- monoclinic Ag<sub>2</sub>AlF<sub>6</sub>(0 1 0) (space group P2<sub>1</sub>/c), top layer a half layer of F, then F, F, Ag, Al, Ag, F, F, 2 F and F: r2SCAN local moment on the silver atoms nearest the surface 0.22 Bohr magnetons